First-principles data

Calculations on brittle cleavage along a (111) sheet of Ru solutes occupying Pt lattice sites in Pt (space group Fm-3m) (Ru coverage 3.72 atoms nm⁻² or 1 per 4 primitive 1×1 cells, no net cell charge, cleavage through a 2.27 Å interlayer gap) with RPBE on rescaled r2SCAN geometries (remark: the same calculation in r2SCAN missed its lab check) yield a change in relaxed work of separation per Ru atom (bulk-to-surface segregation energy, negative if embrittling) of 0.50 eV and a change in relaxed work of separation ΔW_sep/W_sep,0 relative to the pure crystal of 11.3 %.